Computed values

DFT (r2SCAN) run on ZnIn₂SnP₄ (I-42m) finished: optical dielectric constant = 10.07
r2SCAN+rVV10 run on Cd₂Ge₂As₃P (C2) finished: κph,a (300 K, r2SCAN BTE) = 6.86 W/m·K, κph(300 K) parallel to b from the Peierls–Boltzmann equation at the r²SCAN level = 7.31 W/m·K, lattice thermal conductivity along the c axis at room temperature (BTE, r2SCAN) = 7.29 W/m·K, thermal-conductivity-weighted median phonon mean free path at room temperature from r2SCAN BTE calculations = 219.8 nm, mean κ_lat at room temperature with no phonon–isotope scattering (r2SCAN phonon BTE) = 7.26 W/m·K, fractional four-phonon contribution to the inverse lifetime of heat-carrying phonons at room temperature from Boltzmann transport theory at the r2SCAN level = 13.0 %